Computed values

[DFT (LDA)] AlIn3P4 [P-43m]: enthalpy of formation = -0.31 eV atom⁻¹
[PET-OMAD-S (machine-learned potential)] trigonal GeSe3Sn2 [P-3m1], under biaxial strain of -3% in the (10-10) plane: total energy per atom referenced to zero strain = 9.837 meV atom⁻¹, average of the two in-plane principal stresses (tension taken as positive) = -2.079 GPa
[DFT-PBEsol] orthorhombic NiSb2 [Pnnm], under biaxial strain of -0.8% in the (010) plane: lowest zone-centre optic mode frequency (negative when imaginary) = 89.19 cm-1
[DFT-PBE] cubic CaCl3K: calculated min. direct gap = 5.032 eV
[DFT-r2SCAN] alpha-Sn, under biaxial strain of +1% in the (111) plane: density of states N(E) averaged over approximately EF ± 0.2 eV = 0.024 states/eV per atom
[DFT-PBEsol] rhombohedral GeO6Ti2Zn [R3] (remark: doubtful: it includes the strain energy of another functional's geometry): enthalpy of formation = -2.34 eV atom⁻¹
[HSE06@PBE] HfZrO4 [P-4m2], -1.6% uniaxial strain along [001]: calculated bandgap energy = 6.14 eV
[WC] tetragonal GeS4Si [I-4], +1.2% uniaxial strain parallel to [110]: CBM effective mass = 0.65 m_e
[PW91] triclinic CGe3Si6Sn2 [P1]: calculated bandgap energy = 0.00 eV
[DFT-PBEsol] Ni4TiSnO8 [F-43m] (remark: not the ground state): net magnetic moment μ = 0.57 μB/atom
[MACE-MPA-0 (machine-learned potential)] tetragonal BiO3Sc [P4mm], at 12 gigapascals: lowest zone-centre optic mode frequency (negative when imaginary) = -113.8 cm-1
[DFT-PBEsol] orthorhombic Al2CoTa [Fmmm]: lattice constant a = 5.344 Å, b-axis lattice constant = 5.368 Å, lattice parameter c = 8.005 Å, density ρ = 8.499 g/cc, average nearest-neighbor distance ⟨dNN⟩ = 2.672 Å, shortest Al nearest-neighbour distance = 2.672 Å
[BLYP] orthorhombic NiPtSi2Ti2 [Pmn21]: enthalpy of formation = -0.77 eV atom⁻¹
[Stillinger-Weber (force field)] Zn8S7Se [Pm], +1.5% uniaxial strain along [010]: total energy per atom referenced to zero strain = 0.968 meV atom⁻¹, applied uniaxial stress (σ > 0 for tension) = 1.057 GPa
[optB88-vdW] orthorhombic Pb2SSe [Amm2]: hole eff. mass (directional harmonic avg.) = 0.284 m_e
[DFT-PBE] monoclinic MgO2Zn [Cm], -0.75% uniaxial strain parallel to [100]: CBM effective mass = 0.26 m_e